According to r2SCAN+rVV10, the band of the antisymmetric Si-O stretch of O bonded to two Si (one mode per cell) at the reacting site before the step O-SiMe3* + Al2Me6 → O-Al2Me5* + SiMe4 (earlier: SiMe3(NMe2) binds at O-H and loses NMe2 as HNMe2) on hydroxylated (101) face of α-cristobalite SiO2 with 4.9 OH nm⁻² present as single silanols (slab model with a cell area of 1.6 nm²) (remark: such values missed their lab check in r2SCAN+rVV10) has a harmonic frequency of 1084 cm⁻¹ and a harmonic frequency with H replaced by D of 1085 cm⁻¹.

At the PBEsol (partly with r2SCAN force constants) + T-matrix and Boltzmann transport level, Hf on Mg's site in MgO (Fm-3m) (charge +1, 1 unpaired electron, no free-carrier scattering, 1e20 defects/cm³) (remark: the same calculation in r2SCAN missed its lab check on dopants that give free carriers; leaves out scattering by the defect's spin or reorientation; the force constants are rough; sensitive to a small gap between the defect's levels) shows a lattice thermal conductivity at 300 K with defect scattering from the mass difference only of 42.3 W m-1 K-1.

At the ωB97M-V//r2SCAN+rVV10 level, the reaction Ti* + 4 F* + H2(g) → Ti vacancy + TiHF3(g) + HF(g) at a top Ti atom (originally bonded to 4 O and 2 F) on fluorinated anatase TiO2(101), with 10.3 F per nm² (1.16 nm² cell) (remark: r2SCAN+rVV10 missed its lab check on which materials etch) shows an overall reaction energy per removed atom of 5.38 eV.

At the DFT-PBEsol level, GeTe (R3m) (polar rhombohedral structure, in shear on (01-1-1) along [10-11], other stresses relaxed) (remark: past the peak, where the crystal may have given way) shows a true (Cauchy) shear stress when sheared by 1.92% of -0.23 GPa.

According to hybrid DFT (HSE06), a single oxygen vacancy near the interface between (100)-oriented orthorhombic HfO2 and the amorphous Al2O3 beneath it (2.1 Å into orthorhombic HfO2 from interface 2, site bonded to 3 Hf) (remark: one site in one model) has a total spin magnetic moment (q = -2) of 0.00 μB and a closest Hf–Hf distance across the vacancy at charge -2 of 3.10 Å.

According to PBEsol on r2SCAN geometries, B on Zr's site in amorphous Zr41Si11N48 (mean over sites) (remark: not checked against measurements; a learned potential made the glass) has a substitutional formation energy referenced to bulk B and bulk Zr of 2.62 eV.

According to RPBE on r2SCAN geometries, gallium diffusing by the vacancy mechanism in hafnium carbide (No. 225) (Hf-substitutional, in a pair with V_Hf, rich limits at Δμ_i = 0 or zero vacancy formation energy, whichever is reached first, without other compounds) (remark: the same calculation in r2SCAN missed its lab check; a lower resting form isn't counted; a lower path may be missing; diffusion in real samples may be far faster) has a diffusion activation energy at the equilibrium vacancy concentration under Hf-rich conditions of 10.07 eV and a diffusion activation energy at the equilibrium vacancy concentration under C-rich conditions of 8.95 eV.

At the r2SCAN-D4/SMD//B3LYP-D4 level, the aqueous reaction S(O)2(OH)(OOH) + GeH4 → H2SO4 + GeH3(OH) (undissociated molecules at 1 mol/L in pure water, no explicit solvent) (remark: checked against only a few measurements) shows a Δ_rG(25 °C) of -365.7 kJ/mol.

According to optB88-vdW//rev-vdW-DF2, Rh(PF3)(ads) on (Al,Rh)-terminated RhAl(110) with P preadsorbed at 7.9 nm⁻² (periodic surface cell of 1.01 square nanometres) (remark: the same calculation in rev-vdW-DF2 missed its lab check on clean surfaces; the surface itself rearranges; the layer rearranges into a lower form than its reference; the search may have missed a lower arrangement of the layer) has a ΔE_form (ref. Rh(s), HF(g), PH3(g), H2(g)) of -2.74 eV and a ΔE_ads relative to the clean surface (positive = weaker adsorption) of -0.35 eV.

According to B2GP-PLYP-D3(BJ)//ωB97X-D3(BJ), the gas-phase dissociative ionization e⁻ + GaCl2(hfac) → GaCl2 + hfac⁺ (rearranged) + 2 e⁻ (hfac: hexafluoroacetylacetonato) (remark: not checked against measurements) has a 0 K thermochemical threshold energy of 14.62 eV.

According to hybrid DFT (HSE06), N on Si's site with added H near the SiO2/Si(001) interface, model 3 (7.3 Å deep in Si, measured from interface 1) (remark: one site in one model; this method missed its lab check) has an isotropic 29Si hyperfine parameter at the most spin-polarized atom in charge state +1 of -90.7 MHz.

At the DD-PBE0 on HSE06 geometries level, the (N_O–Ga_Hf) defect complex in ordered Hf0.5Zr0.5O2 (No. 7) (polar orthorhombic phase, Hf and Zr in alternate (001) planes, charge -1, spin 1/2, on the O site with 2 Hf and 1 Zr at a mean 2.11 Å, about C1 symmetry, nucleus: O with 1 Hf at 2.00 Å, 1 Ga at 2.10 Å and 1 Zr at 2.11 Å, 2.7 Å from the atom with the most spin) (remark: this charge is never the stable one; the sign means little, as η is near 1) shows a ¹⁷O quadrupole coupling constant of -1.85 MHz.

According to r2SCAN+rVV10 on rev-vdW-DF2 geometries, an ordered monolayer of the sulfonic acid C10H5F17O3S (R-SO3H → RSO3* + H*, R = 1H,1H,2H,2H-perfluorodecyl, H* on a surface anion) on bare α-Al2O3(1-102) slab (remark: this kind of calculation missed its lab check) has a surface coverage that minimizes the energy per molecule (out of 2.05, 2.74 and 3.08) of 2.05 molecules/nm².

At the r2SCAN+rVV10 on rev-vdW-DF2 geometries level, an ordered monolayer of the carboxylic acid C8H8O2 (R-COOH → RCOO* + H*, R = benzyl, H* on a surface anion) on bare wurtzite ZnO(10-10) (remark: this kind of calculation missed its lab check) shows a surface coverage that minimizes the energy per molecule (out of 2.39, 2.98 and 3.98) of 2.39 molecules/nm².

According to r2SCAN+rVV10, one He atom in non-crystalline SiOₓ of composition x = 1.75 (Si40O70 cell) (most stable site in a single supercell, center 3.13 Å from the nearest unperturbed host atom, shortest guest–host distance d(He–O) = 3.12 Å, static) (remark: the glass is a bond-switching model) has a q_Bader(He) of -0.01 e, a displacement of the most displaced atom of the amorphous host of 0.01 Å and an energy cost of deforming the glass of 0.00 eV.

According to HISS, a near-interface Ge dangling bond with two Si and one Ge back-bonds at SiO2 on strain-relaxed Si0.25Ge0.75(001) (0.9 Å into the Si0.25Ge0.75 from interface 1, total charge 0, reaction: Ge• + HF → Ge-F + H) (remark: one path at one site in one model; the released atom ends up bonded, not free; an end point may not be fully relaxed; not checked against measurements) has a ΔE‡ (forward) of 1.52 eV.

At the ωB97X-D3(BJ) level, gaseous LaH(NEtMe)2⁻ (doublet, anion of: bis(ethylmethylamido)hydridolanthanum) shows a ZPVE of 6.035 eV.

According to hybrid DFT (HSE06), the (In_Si–C_Si) defect complex in silicon (total magnetization (μB): 1 for q = 0, 0 for q = -1) (remark: depends on the cell's size; from an extrapolated curve; such barriers missed their lab check, and real ones can be far lower) has an electron capture barrier E_b (classical, CCD, initial charge state q = 0) of 1.62 eV and a classical hole trapping barrier from configuration-coordinate potential energy curves, defect charge -1 before capture of 0.05 eV.

At the r2SCAN on HSE06 geometries level, the (Sn_Hf–N_O) defect complex in monoclinic hafnia (charge 0, spin 1/2, on the O site with 3 Hf at a mean 2.08 Å, about C1 symmetry, nucleus: Hf with 6 O at 2.03 to 2.23 Å and 1 N at 2.16 Å, 2.16 Å from the atom with the most spin) (remark: this charge is never the stable one; the isotropic part lacks core polarization) shows an isotropic hyperfine coupling constant of ¹⁷⁷Hf of -26.9 MHz and a ¹⁷⁷Hf dipolar HFC A_dip (A∥ = A_iso + 2A_dip) of -1.02 MHz.

According to PBEsol + transition-state theory with r2SCAN vibrations, V_Si on the Mo–Si-terminated C11b MoSi2(103) surface (ideal truncation of the bulk crystal) (remark: the same calculation in r2SCAN missed its lab check on pure metals' adatoms; this ideal face wouldn't be stable in equilibrium) has a log10 of the defect diffusion coefficient along [010] in cm²/s at 300 °C of -11.7.

According to PBEsol with a finer k-mesh on r2SCAN+rVV10 geometries, a shorted metal-ferroelectric-metal structure of Pca2_1 Hf0.5Zr0.5O2(001) with O-terminated IrO2(100) as top and bottom electrodes (8 cation planes thick, ordered alloy, rutile IrO2 strained to fit the film, abrupt single-domain model, polarization counted from cubic fluorite, with 1/2 O added for each outermost cation at its top interface, polarized toward the top interface) (remark: the same calculation in HSE06 missed its lab check; an electrode reconstructed) has an electron SBH at the interface on the tail side of the polarization vector of 3.20 eV, an electron injection barrier at the electrode to which the polarization points of 3.88 eV, a hole SBH at the interface on the tail side of the polarization vector of 0.88 eV and a hole barrier height for polarization directed toward the interface of 0.20 eV.

According to DFT (r2SCAN), an O atom (bonded to 3 Ga; to 4 Ga without the defect; 1.72 Å from the defect) at an O vacancy holding one H (charge +1; as H on metal; the missing O was bonded to 3 Ga; nearest metals Ga at 1.8 Å, Ga at 2.1 Å, Ga at 2.4 Å, Ga at 3.2 Å and Ga at 3.5 Å) in amorphous Ga2O3 (remark: not checked against measurements; a learned potential made the glass; without the cell's charged background, about 0.2 eV higher per unit of positive charge; with the core hole its sign may differ) has an initial-state ΔBE(O 1s) vs. the O mean in the defect-free film of 0.50 eV and an initial-state O 1s core-level shift (CLS) from the same atom's binding energy in the pristine structure of 0.29 eV.

According to r2SCAN+rVV10, a single Re adatom on Cu(110) (remark: functionals disagree on its spin) has a distance to the closest Cu atom at the transition state for the easiest surface hop of 2.43 Å, an adatom height at the transition state of the easiest hop, relative to the clean surface's outermost atom of 1.00 Å, a q_Bader at the saddle point of the easiest hop of 0.01 e and an absolute Hirshfeld spin moment of the adatom at the saddle point of the easiest hop of 2.98 μB.

According to r2SCAN+rVV10, a shorted ZnO thin-film capacitor (wurtzite structure, (0001) orientation) with WN(0001) electrodes terminated by nitrogen (NiAs-structure WN strained onto a film of 8 cation planes, atomically abrupt contacts, single-domain state, plane numbering follows the polarization direction) (remark: not checked against measurements; an electrode reconstructed) has a cation ⟨q_Bader⟩ in cation layer 7 of 1.27 e and a cation ⟨q_Bader⟩ in cation layer 8 of 1.29 e.